Relaxed structures from a DFT study of Nb on Pt's site at the coherent twin boundary on (111) in Pt (Fm-3m)

They can include metastable forms and reference structures, such as a clean host or a free molecule. Learned potentials proposed many of the starting structures, and made any amorphous part.

A guest at one site (NbPt191), relaxed in r2SCAN:
192
Lattice="8.3613 -4.8274 0 0 9.6548 0 0 0 36.4897" pbc="T T T"
Pt 5.574 -3.218 2.229
Pt 1.398 -0.805 2.243
Pt 4.176 -0.805 2.243
Pt 6.957 -0.799 2.221
Pt 0.002 1.613 2.243
Pt 5.573 1.613 2.243
Pt 1.391 4.019 2.243
Pt 4.183 4.019 2.243
Pt 6.978 4.029 2.221
Pt 0 6.437 2.229
Pt 2.787 6.425 2.221
Pt 2.787 1.609 2.261
Pt 5.579 -1.611 4.506
Pt 8.36 -1.608 4.508
Pt 1.393 0.804 4.539
Pt 4.181 0.804 4.539
Pt 6.972 0.801 4.506
Pt 2.787 3.219 4.539
Pt 5.576 3.219 4.508
Pt 8.356 3.217 4.506
Pt 1.395 5.637 4.506
Pt 4.179 5.637 4.506
Pt 6.964 5.628 4.506
Pt 2.787 8.044 4.508
Pt 4.185 -2.397 6.783
Pt 6.98 -2.426 6.783
Pt 2.787 0.021 6.835
Pt 5.597 -0.013 6.783
Pt 1.412 2.403 6.835
Pt 4.162 2.403 6.835
Pt 6.955 2.401 6.783
Pt 0.017 4.823 6.783
Pt 5.557 4.823 6.783
Pt 8.338 4.814 6.783
Pt 2.787 4.854 6.783
Pt 1.389 7.258 6.783
Pt 5.574 -3.218 9.085
Pt 1.4 -0.78 9.085
Pt 4.174 -0.78 9.085
Pt 6.976 -0.81 9.085
Pt 0.024 1.603 9.085
Nb 2.787 1.609 9.085
Pt 5.55 1.603 9.085
Pt 1.411 4.005 9.085
Pt 4.163 4.005 9.085
Pt 6.959 4.018 9.085
Pt 0 6.437 9.085
Pt 2.787 6.446 9.085
Pt 2.787 0.021 11.335
Pt 1.412 2.403 11.335
Pt 4.162 2.403 11.335
Pt 4.185 -2.397 11.388
Pt 6.98 -2.426 11.388
Pt 5.597 -0.013 11.387
Pt 6.955 2.401 11.388
Pt 0.017 4.823 11.388
Pt 5.557 4.823 11.388
Pt 8.338 4.814 11.387
Pt 2.787 4.854 11.387
Pt 1.389 7.258 11.388
Pt 1.393 0.804 13.632
Pt 4.181 0.804 13.632
Pt 2.787 3.219 13.632
Pt 5.579 -1.611 13.665
Pt 8.36 -1.608 13.663
Pt 6.972 0.801 13.665
Pt 5.576 3.219 13.663
Pt 8.356 3.217 13.665
Pt 1.395 5.637 13.665
Pt 4.179 5.637 13.665
Pt 6.964 5.628 13.665
Pt 2.787 8.044 13.663
Pt 5.574 -3.218 15.941
Pt 1.398 -0.805 15.928
Pt 4.176 -0.805 15.928
Pt 6.957 -0.799 15.949
Pt 0.002 1.613 15.928
Pt 2.787 1.609 15.91
Pt 5.573 1.613 15.928
Pt 1.391 4.019 15.928
Pt 4.183 4.019 15.928
Pt 6.978 4.029 15.949
Pt 0 6.437 15.941
Pt 2.787 6.425 15.949
Pt 4.181 -2.413 18.214
Pt 6.968 -2.414 18.214
Pt 0.003 0.002 18.211
Pt 2.787 0.001 18.2
Pt 5.571 0.002 18.211
Pt 1.395 2.413 18.2
Pt 4.179 2.413 18.2
Pt 6.967 2.413 18.214
Pt 0.001 4.827 18.214
Pt 2.787 4.824 18.211
Pt 5.573 4.827 18.214
Pt 1.393 7.242 18.214
Pt 6.967 -4.023 20.489
Pt 2.787 -1.608 20.485
Pt 5.575 -1.609 20.489
Pt 1.393 0.804 20.478
Pt 4.181 0.804 20.478
Pt 6.968 0.804 20.489
Pt 0.001 3.218 20.485
Pt 2.787 3.219 20.478
Pt 5.573 3.218 20.485
Pt 1.394 5.633 20.489
Pt 4.181 5.633 20.489
Pt -0.001 8.045 20.489
Pt 5.574 -3.218 22.763
Pt 1.393 -0.803 22.758
Pt 4.181 -0.803 22.758
Pt 6.969 -0.805 22.761
Pt 0.001 1.608 22.758
Pt 2.787 1.609 22.75
Pt 5.573 1.608 22.758
Pt 1.395 4.022 22.758
Pt 4.179 4.022 22.758
Pt 6.967 4.022 22.761
Pt 0 6.437 22.763
Pt 2.787 6.438 22.761
Pt 4.181 -2.413 25.03
Pt 6.969 -2.414 25.03
Pt 0 0 25.029
Pt 2.787 0.001 25.027
Pt 5.574 0 25.029
Pt 1.395 2.413 25.027
Pt 4.18 2.413 25.027
Pt 6.967 2.413 25.03
Pt 0.001 4.827 25.03
Pt 2.787 4.827 25.029
Pt 5.573 4.827 25.03
Pt 1.393 7.242 25.03
Pt 6.968 -4.022 27.33
Pt 2.787 -1.61 27.33
Pt 5.574 -1.609 27.33
Pt 1.394 0.805 27.33
Pt 4.181 0.805 27.33
Pt 6.967 0.805 27.33
Pt -0.001 3.219 27.33
Pt 2.787 3.218 27.33
Pt 5.575 3.219 27.33
Pt 1.393 5.631 27.33
Pt 4.181 5.631 27.33
Pt 0.001 8.046 27.33
Pt 4.181 -2.413 29.63
Pt 6.969 -2.414 29.63
Pt 0 0 29.631
Pt 2.787 0.001 29.633
Pt 5.574 0 29.631
Pt 1.395 2.413 29.633
Pt 4.18 2.413 29.633
Pt 6.967 2.413 29.63
Pt 0.001 4.827 29.63
Pt 2.787 4.827 29.631
Pt 5.573 4.827 29.63
Pt 1.393 7.242 29.63
Pt 5.574 -3.218 31.897
Pt 1.393 -0.803 31.903
Pt 4.181 -0.803 31.903
Pt 6.969 -0.805 31.899
Pt 0.001 1.608 31.903
Pt 2.787 1.609 31.91
Pt 5.573 1.608 31.903
Pt 1.395 4.022 31.903
Pt 4.179 4.022 31.903
Pt 6.967 4.022 31.899
Pt 0 6.437 31.897
Pt 2.787 6.438 31.899
Pt 6.967 -4.023 34.172
Pt 2.787 -1.608 34.175
Pt 5.575 -1.609 34.172
Pt 1.393 0.804 34.183
Pt 4.181 0.804 34.183
Pt 6.968 0.804 34.172
Pt 0.001 3.218 34.175
Pt 2.787 3.219 34.183
Pt 5.573 3.218 34.175
Pt 1.394 5.633 34.172
Pt 4.181 5.633 34.172
Pt -0.001 8.045 34.172
Pt 4.181 -2.413 36.446
Pt 6.968 -2.414 36.446
Pt 0.003 0.002 36.45
Pt 5.571 0.002 36.45
Pt 6.967 2.413 36.446
Pt 0.001 4.827 36.446
Pt 2.787 4.824 36.45
Pt 5.573 4.827 36.446
Pt 1.393 7.242 36.446
Pt 2.787 0.001 36.46
Pt 1.395 2.413 36.46
Pt 4.179 2.413 36.46

A guest at one site (NbPt191), relaxed in r2SCAN:
192
Lattice="8.3613 -4.8274 0 0 9.6548 0 0 0 36.4897" pbc="T T T"
Pt 5.571 -3.216 2.233
Pt 4.185 -0.808 2.231
Pt 6.968 -0.799 2.231
Pt 2.79 1.611 2.233
Pt 5.569 1.607 2.231
Pt 1.393 4.029 2.231
Pt 4.176 4.02 2.231
Pt 0 6.433 2.233
Pt 2.792 6.434 2.231
Pt 1.395 -0.805 2.264
Pt 0 1.611 2.264
Pt 6.966 4.022 2.264
Pt 2.813 -1.624 4.509
Pt 5.597 -1.617 4.514
Pt 4.163 0.789 4.514
Pt 6.963 0.828 4.514
Pt 0 3.248 4.509
Pt 2.764 3.211 4.514
Pt 5.548 3.203 4.509
Pt 4.199 5.616 4.514
Pt 1.398 5.655 4.514
Pt 6.989 -4.035 4.557
Pt 1.372 0.792 4.557
Pt 0 8.07 4.557
Pt 4.188 -2.418 6.778
Pt 6.987 -2.44 6.789
Nb 0 0 6.825
Pt 2.755 -0.004 6.789
Pt 5.574 0 6.77
Pt 1.374 2.388 6.789
Pt 4.173 2.409 6.778
Pt 6.981 2.444 6.789
Pt 0 4.836 6.778
Pt 2.787 4.827 6.77
Pt 5.607 4.824 6.789
Pt 1.381 7.271 6.789
Pt 5.557 -3.208 9.095
Pt 1.396 -0.806 9.065
Pt 4.179 -0.796 9.074
Pt 6.961 -0.811 9.074
Pt 0 1.613 9.065
Pt 2.805 1.619 9.095
Pt 5.583 1.606 9.074
Pt 1.4 4.017 9.074
Pt 4.182 4.032 9.074
Pt 6.965 4.021 9.065
Pt 0 6.416 9.095
Pt 2.778 6.434 9.074
Pt 4.173 -2.409 11.385
Pt 6.964 -2.417 11.387
Pt 0 0 11.382
Pt 2.786 0.005 11.387
Pt 5.574 0 11.384
Pt 1.397 2.41 11.387
Pt 4.188 2.418 11.385
Pt 6.972 2.412 11.387
Pt 0 4.819 11.385
Pt 2.787 4.827 11.384
Pt 5.575 4.832 11.387
Pt 1.389 7.24 11.387
Pt 6.966 -4.022 13.657
Pt 2.784 -1.608 13.655
Pt 5.569 -1.607 13.663
Pt 1.396 0.806 13.657
Pt 4.185 0.808 13.663
Pt 6.969 0.799 13.663
Pt 0 3.215 13.655
Pt 2.792 3.22 13.663
Pt 5.577 3.22 13.655
Pt 1.393 5.626 13.663
Pt 4.176 5.636 13.663
Pt 0 8.043 13.657
Pt 5.573 -3.218 15.935
Pt 1.393 -0.804 15.93
Pt 4.179 -0.804 15.935
Pt 6.968 -0.807 15.935
Pt 0 1.608 15.93
Pt 2.788 1.61 15.935
Pt 5.576 1.61 15.935
Pt 1.393 4.021 15.935
Pt 4.183 4.024 15.935
Pt 6.968 4.023 15.93
Pt 0 6.435 15.935
Pt 2.785 6.438 15.935
Pt 4.181 -2.414 18.21
Pt 6.968 -2.414 18.208
Pt 0 0 18.207
Pt 2.787 0 18.208
Pt 5.574 0 18.211
Pt 1.393 2.414 18.208
Pt 4.18 2.413 18.21
Pt 6.967 2.414 18.208
Pt 0 4.828 18.21
Pt 2.787 4.827 18.211
Pt 5.574 4.827 18.208
Pt 1.394 7.241 18.208
Pt 6.968 -4.023 20.483
Pt 2.787 -1.609 20.484
Pt 5.575 -1.609 20.485
Pt 1.393 0.804 20.483
Pt 4.18 0.804 20.485
Pt 6.968 0.805 20.485
Pt 0 3.218 20.484
Pt 2.787 3.218 20.485
Pt 5.574 3.218 20.484
Pt 1.394 5.633 20.485
Pt 4.181 5.632 20.485
Pt 0 8.046 20.483
Pt 5.575 -3.219 22.758
Pt 1.393 -0.804 22.758
Pt 4.18 -0.805 22.758
Pt 6.968 -0.805 22.758
Pt 0 1.609 22.758
Pt 2.787 1.609 22.758
Pt 5.574 1.609 22.758
Pt 1.393 4.023 22.758
Pt 4.181 4.023 22.758
Pt 6.968 4.023 22.758
Pt 0 6.437 22.758
Pt 2.787 6.437 22.758
Pt 4.181 -2.414 25.028
Pt 6.968 -2.414 25.029
Pt 0 0 25.03
Pt 2.786 0 25.029
Pt 5.574 0 25.028
Pt 1.393 2.413 25.029
Pt 4.181 2.414 25.028
Pt 6.968 2.414 25.029
Pt 0 4.827 25.028
Pt 2.787 4.827 25.028
Pt 5.575 4.827 25.029
Pt 1.393 7.242 25.029
Pt 6.968 -4.023 27.332
Pt 2.787 -1.609 27.33
Pt 5.574 -1.609 27.328
Pt 1.394 0.805 27.332
Pt 4.181 0.804 27.328
Pt 6.968 0.805 27.328
Pt 0 3.218 27.33
Pt 2.787 3.218 27.328
Pt 5.574 3.218 27.33
Pt 1.394 5.632 27.328
Pt 4.181 5.632 27.328
Pt 0 8.046 27.332
Pt 4.182 -2.415 29.628
Pt 6.969 -2.414 29.631
Pt 0 0 29.638
Pt 2.786 -0.001 29.631
Pt 5.574 0 29.626
Pt 1.392 2.413 29.631
Pt 4.179 2.413 29.628
Pt 6.967 2.415 29.631
Pt 0 4.829 29.628
Pt 2.787 4.827 29.626
Pt 5.575 4.827 29.631
Pt 1.394 7.242 29.631
Pt 5.575 -3.219 31.9
Pt 1.394 -0.805 31.908
Pt 4.181 -0.805 31.897
Pt 6.968 -0.804 31.897
Pt 0 1.61 31.908
Pt 2.786 1.609 31.9
Pt 5.574 1.609 31.897
Pt 1.393 4.023 31.897
Pt 4.18 4.022 31.897
Pt 6.967 4.023 31.908
Pt 0 6.438 31.9
Pt 2.788 6.436 31.897
Pt 6.969 -4.024 34.183
Pt 2.785 -1.608 34.174
Pt 5.576 -1.609 34.17
Pt 1.392 0.804 34.183
Pt 4.18 0.803 34.17
Pt 6.967 0.806 34.17
Pt 0 3.216 34.174
Pt 2.786 3.218 34.17
Pt 5.576 3.22 34.174
Pt 1.394 5.633 34.17
Pt 4.181 5.631 34.17
Pt 0 8.047 34.183
Pt 4.172 -2.408 36.435
Pt 5.574 0 36.444
Pt 4.19 2.419 36.435
Pt 0 4.817 36.435
Pt 2.787 4.827 36.444
Pt 6.966 -2.417 36.456
Pt 0 0 36.474
Pt 2.785 0.003 36.456
Pt 1.395 2.41 36.456
Pt 6.972 2.414 36.456
Pt 5.577 4.831 36.456
Pt 1.389 7.241 36.456

A guest at one site (NbPt191), relaxed in r2SCAN:
192
Lattice="8.3613 -4.8274 0 0 9.6548 0 0 0 36.4897" pbc="T T T"
Pt 4.205 -0.819 2.233
Pt 6.987 -0.81 2.241
Pt 5.56 1.595 2.241
Pt 8.356 1.628 2.241
Pt 4.162 4.017 2.241
Pt 6.943 4.009 2.233
Pt 1.394 4.051 2.233
Pt 5.588 6.423 2.241
Pt 2.792 6.456 2.241
Pt 1.394 -0.784 2.272
Pt 0.018 1.599 2.272
Pt 2.769 1.599 2.272
Pt 7 -4.023 4.514
Pt 2.772 -1.581 4.514
Pt 5.575 -1.61 4.513
Nb 1.394 0.805 4.523
Pt 4.149 0.804 4.514
Pt 6.968 0.805 4.513
Pt 0.017 3.191 4.514
Pt 2.771 3.191 4.514
Pt 5.574 3.218 4.513
Pt 1.394 5.633 4.513
Pt 4.181 5.632 4.513
Pt 0.015 8.074 4.514
Pt 6.944 -2.4 6.79
Pt 0.017 0.01 6.758
Pt 2.771 0.01 6.758
Pt 5.561 0.013 6.781
Pt 8.356 -0.018 6.781
Pt 1.394 2.395 6.758
Pt 4.204 2.427 6.79
Pt 6.985 2.418 6.781
Pt 2.792 4.81 6.781
Pt 5.587 4.84 6.781
Pt 1.394 7.214 6.79
Pt 4.163 7.246 6.781
Pt 1.394 -0.804 9.067
Pt 4.207 -0.82 9.095
Pt 6.979 -0.804 9.093
Pt 0.001 1.609 9.067
Pt 2.786 1.609 9.067
Pt 5.569 1.599 9.093
Pt 8.355 1.619 9.093
Pt 4.17 4.023 9.093
Pt 6.941 4.008 9.095
Pt 1.394 4.053 9.095
Pt 2.793 6.446 9.093
Pt 5.579 6.427 9.093
Pt 6.972 -2.416 11.387
Pt 0 0 11.375
Pt 2.787 0 11.375
Pt 5.576 0 11.399
Pt 8.36 0.002 11.399
Pt 1.394 2.414 11.375
Pt 4.176 2.411 11.387
Pt 6.966 2.412 11.399
Pt 2.788 4.829 11.399
Pt 5.572 4.827 11.399
Pt 1.394 7.246 11.387
Pt 4.182 7.239 11.399
Pt 1.394 0.805 13.648
Pt 6.97 -4.024 13.658
Pt 2.787 -1.607 13.658
Pt 5.577 -1.61 13.665
Pt 4.179 0.804 13.658
Pt 6.968 0.805 13.668
Pt 0.002 3.217 13.658
Pt 2.785 3.217 13.658
Pt 5.572 3.217 13.665
Pt 1.394 5.635 13.665
Pt 4.181 5.632 13.668
Pt 0 8.048 13.658
Pt 5.575 -3.218 15.936
Pt 1.394 -0.804 15.93
Pt 4.18 -0.804 15.934
Pt 6.968 -0.805 15.936
Pt 0.001 1.609 15.93
Pt 2.786 1.609 15.93
Pt 5.574 1.609 15.936
Pt 1.394 4.022 15.934
Pt 4.18 4.022 15.936
Pt 6.969 4.023 15.934
Pt 0 6.437 15.936
Pt 2.787 6.437 15.936
Pt 4.181 -2.414 18.21
Pt 6.969 -2.414 18.209
Pt 0 0 18.207
Pt 2.787 0 18.207
Pt 5.574 0 18.21
Pt 1.394 2.413 18.207
Pt 4.18 2.413 18.209
Pt 6.968 2.414 18.21
Pt 0 4.827 18.21
Pt 2.787 4.827 18.21
Pt 5.574 4.827 18.21
Pt 1.394 7.242 18.209
Pt 6.968 -4.023 20.484
Pt 2.787 -1.609 20.484
Pt 5.575 -1.609 20.484
Pt 1.394 0.805 20.483
Pt 4.18 0.804 20.484
Pt 6.968 0.805 20.485
Pt 0 3.218 20.484
Pt 2.787 3.218 20.484
Pt 5.574 3.218 20.484
Pt 1.394 5.632 20.484
Pt 4.181 5.632 20.485
Pt 0 8.046 20.484
Pt 5.575 -3.218 22.757
Pt 1.394 -0.804 22.758
Pt 4.181 -0.805 22.758
Pt 6.968 -0.805 22.757
Pt 0 1.609 22.758
Pt 2.787 1.609 22.758
Pt 5.574 1.609 22.757
Pt 1.394 4.023 22.758
Pt 4.18 4.023 22.757
Pt 6.968 4.023 22.758
Pt 0 6.437 22.757
Pt 2.787 6.437 22.757
Pt 4.18 -2.413 25.027
Pt 6.968 -2.414 25.028
Pt 0.001 0 25.03
Pt 2.786 0 25.03
Pt 5.574 0 25.027
Pt 1.394 2.413 25.03
Pt 4.18 2.413 25.028
Pt 6.968 2.414 25.027
Pt 0 4.827 25.027
Pt 2.787 4.827 25.027
Pt 5.575 4.827 25.027
Pt 1.394 7.242 25.028
Pt 6.968 -4.023 27.329
Pt 2.787 -1.609 27.329
Pt 5.575 -1.609 27.326
Pt 1.394 0.805 27.335
Pt 4.18 0.804 27.329
Pt 6.968 0.805 27.325
Pt 0 3.218 27.329
Pt 2.787 3.218 27.329
Pt 5.574 3.218 27.326
Pt 1.394 5.632 27.326
Pt 4.181 5.632 27.325
Pt 0 8.046 27.329
Pt 4.181 -2.414 29.626
Pt 6.968 -2.414 29.628
Pt 0 0 29.635
Pt 2.787 0 29.635
Pt 5.575 0 29.626
Pt 1.394 2.414 29.635
Pt 4.18 2.413 29.628
Pt 6.967 2.414 29.626
Pt 0 4.828 29.626
Pt 2.787 4.828 29.626
Pt 5.574 4.827 29.626
Pt 1.394 7.242 29.628
Pt 5.575 -3.219 31.895
Pt 1.394 -0.803 31.907
Pt 4.178 -0.803 31.898
Pt 6.969 -0.805 31.895
Pt 0.001 1.609 31.907
Pt 2.786 1.609 31.907
Pt 5.574 1.608 31.895
Pt 1.394 4.02 31.898
Pt 4.18 4.023 31.895
Pt 6.97 4.024 31.898
Pt 0 6.437 31.895
Pt 2.788 6.437 31.895
Pt 6.97 -4.019 34.178
Pt 5.565 -1.604 34.158
Pt 8.359 -1.612 34.178
Pt 1.394 0.805 34.194
Pt 4.179 0.808 34.178
Pt 6.968 0.805 34.168
Pt 2.789 3.215 34.178
Pt 5.584 3.224 34.158
Pt 1.394 5.621 34.158
Pt 4.181 5.632 34.168
Pt 0.004 8.045 34.178
Pt 2.783 8.045 34.178
Pt 4.185 -2.416 36.445
Pt 6.962 -2.411 36.444
Pt 5.579 -0.002 36.445
Pt 4.186 2.417 36.444
Pt 6.963 2.411 36.445
Pt 0 4.832 36.445
Pt 2.787 4.832 36.445
Pt 5.57 4.825 36.445
Pt 1.394 7.235 36.444
Pt 2.789 -0.001 36.472
Pt 1.394 2.416 36.472
Pt 8.359 4.826 36.472

A guest at one site (NbPt191), relaxed in r2SCAN:
192
Lattice="8.3613 -4.8274 0 0 9.6548 0 0 0 36.4897" pbc="T T T"
Pt 5.574 -3.218 2.239
Pt 1.41 -0.778 2.239
Pt 4.165 -0.778 2.239
Pt 6.967 -0.804 2.239
Pt 0.031 1.61 2.239
Nb 2.787 1.609 2.237
Pt 5.543 1.61 2.239
Pt 1.409 3.996 2.239
Pt 4.166 3.996 2.239
Pt 6.969 4.023 2.239
Pt 0 6.437 2.239
Pt 2.787 6.436 2.239
Pt 6.983 -4.008 4.511
Pt 5.554 -1.603 4.511
Pt 8.336 -1.595 4.52
Pt 1.412 0.815 4.48
Pt 4.162 0.815 4.48
Pt 6.953 0.819 4.511
Pt 2.787 3.197 4.48
Pt 5.599 3.233 4.52
Pt 1.388 5.612 4.511
Pt 4.186 5.612 4.511
Pt 2.787 8.017 4.52
Pt 0.02 8.051 4.511
Pt 6.962 -2.409 6.792
Pt 2.787 -0.004 6.766
Pt 5.577 -0.002 6.793
Pt 8.355 0.003 6.792
Pt 1.39 2.416 6.766
Pt 4.184 2.416 6.766
Pt 6.974 2.418 6.792
Pt 2.787 4.831 6.793
Pt 5.581 4.83 6.792
Pt 8.358 4.826 6.793
Pt 1.394 7.234 6.792
Pt 4.18 7.234 6.792
Pt 5.574 -3.218 9.094
Pt 1.386 -0.799 9.085
Pt 4.188 -0.799 9.085
Pt 6.988 -0.816 9.106
Pt 0.001 1.599 9.085
Pt 2.787 1.609 9.065
Pt 5.573 1.599 9.085
Pt 1.403 4.027 9.085
Pt 4.172 4.027 9.085
Pt 6.948 4.011 9.106
Pt 0 6.437 9.094
Pt 2.787 6.46 9.106
Pt 4.183 -2.409 11.395
Pt 6.97 -2.418 11.395
Pt 2.787 0.002 11.38
Pt 5.576 -0.001 11.391
Pt 1.395 2.413 11.38
Pt 4.179 2.413 11.38
Pt 6.965 2.41 11.395
Pt 0.005 4.827 11.395
Pt 2.787 4.83 11.391
Pt 5.569 4.827 11.395
Pt 8.359 4.826 11.391
Pt 1.391 7.245 11.395
Pt 6.968 -4.023 13.662
Pt 2.787 -1.607 13.661
Pt 5.574 -1.609 13.662
Pt 1.394 0.805 13.656
Pt 4.18 0.805 13.656
Pt 6.967 0.805 13.662
Pt 0.001 3.217 13.661
Pt 2.787 3.217 13.656
Pt 5.573 3.217 13.661
Pt 1.394 5.631 13.662
Pt 4.18 5.631 13.662
Pt 0 8.046 13.662
Pt 5.574 -3.218 15.935
Pt 1.394 -0.804 15.933
Pt 4.18 -0.804 15.933
Pt 6.968 -0.804 15.934
Pt 0.001 1.609 15.933
Pt 2.787 1.609 15.93
Pt 5.573 1.609 15.933
Pt 1.394 4.022 15.933
Pt 4.18 4.022 15.933
Pt 6.968 4.023 15.934
Pt 0 6.437 15.935
Pt 2.787 6.436 15.934
Pt 4.181 -2.414 18.209
Pt 6.968 -2.414 18.209
Pt 0 0 18.208
Pt 2.787 0 18.208
Pt 5.574 0 18.208
Pt 1.394 2.414 18.208
Pt 4.18 2.414 18.208
Pt 6.968 2.414 18.209
Pt 0 4.827 18.209
Pt 2.787 4.827 18.208
Pt 5.574 4.827 18.209
Pt 1.394 7.241 18.209
Pt 6.968 -4.023 20.483
Pt 2.787 -1.608 20.484
Pt 5.575 -1.609 20.483
Pt 1.394 0.805 20.484
Pt 4.18 0.805 20.484
Pt 6.968 0.804 20.483
Pt 0.001 3.218 20.484
Pt 2.787 3.218 20.484
Pt 5.574 3.218 20.484
Pt 1.394 5.632 20.483
Pt 4.18 5.632 20.483
Pt 0 8.046 20.483
Pt 5.574 -3.218 22.756
Pt 1.394 -0.804 22.757
Pt 4.18 -0.804 22.757
Pt 6.967 -0.804 22.756
Pt 0.001 1.609 22.757
Pt 2.787 1.609 22.759
Pt 5.574 1.609 22.757
Pt 1.394 4.022 22.757
Pt 4.181 4.022 22.757
Pt 6.968 4.023 22.756
Pt 0 6.437 22.756
Pt 2.787 6.436 22.756
Pt 4.18 -2.414 25.025
Pt 6.968 -2.413 25.025
Pt 0.002 0.001 25.027
Pt 2.787 0.001 25.031
Pt 5.573 0.001 25.027
Pt 1.394 2.413 25.031
Pt 4.18 2.413 25.031
Pt 6.968 2.414 25.025
Pt 0 4.827 25.025
Pt 2.787 4.825 25.027
Pt 5.575 4.827 25.025
Pt 1.394 7.241 25.025
Pt 6.967 -4.023 27.324
Pt 2.787 -1.609 27.326
Pt 5.574 -1.61 27.324
Pt 1.393 0.804 27.334
Pt 4.181 0.804 27.334
Pt 6.968 0.805 27.324
Pt 0 3.218 27.326
Pt 2.787 3.219 27.334
Pt 5.574 3.218 27.326
Pt 1.393 5.632 27.324
Pt 4.181 5.632 27.324
Pt 0 8.045 27.324
Pt 4.181 -2.413 29.624
Pt 6.969 -2.415 29.624
Pt 0.003 0.001 29.627
Pt 2.787 0.001 29.635
Pt 5.572 0.001 29.627
Pt 1.395 2.413 29.635
Pt 4.18 2.413 29.635
Pt 6.967 2.413 29.624
Pt 0.001 4.827 29.624
Pt 2.787 4.824 29.627
Pt 5.573 4.827 29.624
Pt 1.393 7.242 29.624
Pt 5.574 -3.218 31.893
Pt 1.398 -0.805 31.903
Pt 4.176 -0.805 31.903
Pt 6.958 -0.799 31.884
Pt 0.002 1.613 31.903
Pt 2.787 1.609 31.919
Pt 5.572 1.613 31.903
Pt 1.391 4.019 31.903
Pt 4.183 4.019 31.903
Pt 6.977 4.028 31.884
Pt 0 6.437 31.893
Pt 2.787 6.425 31.884
Pt 5.579 -1.612 34.169
Pt 8.356 -1.606 34.168
Pt 1.391 0.803 34.195
Pt 4.183 0.803 34.195
Pt 6.972 0.802 34.169
Pt 2.787 3.221 34.195
Pt 5.58 3.221 34.168
Pt 8.357 3.216 34.169
Pt 1.393 5.637 34.169
Pt 4.181 5.637 34.169
Pt 6.963 5.629 34.169
Pt 2.787 8.039 34.168
Pt 5.599 -0.014 36.447
Pt 8.337 4.813 36.447
Pt 2.787 4.856 36.447
Pt 4.186 -2.395 36.455
Pt 6.982 -2.428 36.455
Pt 2.787 0.02 36.483
Pt 1.411 2.404 36.483
Pt 4.163 2.404 36.483
Pt 6.954 2.4 36.455
Pt 0.019 4.822 36.455
Pt 5.555 4.822 36.455
Pt 1.388 7.26 36.455
